Calculated properties

[AM05] GaAlS3 in C2/m (remark: doubtful): effective mass of electrons = 0.18 m_e
[DFT-PBE] hexagonal TiAs in P63/mmc, phosphorus dopant on an arsenic site (P_As) (site 2 of 2), 1 out of 16: energy of substitution = -0.33 eV
[DFT (LDA)] rhombohedral AlGa2ScO6 in R3, nitrogen dopant on an oxygen site (N_O) (site 2 of 2), doped with 8.33% nitrogen: calculated widest gap in the density of states around E_F = 3.139 eV, calculated gap between the highest occupied and lowest unoccupied levels = 0.240 eV
[DFT-PBEsol] hexagonal CdTe, aluminum dopant on a cadmium site (Al_Cd), doped with 5.56% aluminum: length of lattice vector a = 4.610 Å, c lattice constant = 7.443 Å, mean dopant-site bond length (CN = 4) = 2.684 Å, relative change in mean atomic volume = 0.044 %
[DFT-PBEsol] monoclinic ordered AlP0.2Sb0.2As0.6 in Cm: formation energy per atom = -0.38 eV per atom
[DFT-PBE] GaAlAs2 in R3m: length of lattice vector a = 4.069 Å, c lattice constant = 39.81 Å
[EAM (force field)] WMo in C2/m, (100) surface, 4.4 Å film: surface energy γ = 2.36 J/m²
[DFT-PBE] rhombohedral Cr7W6 in R-3m, (10-11) surface, 8.2 Å slab (remark: doubtful): electronic density of states near the Fermi level (within about 0.2 eV) = 1.175 states/eV per atom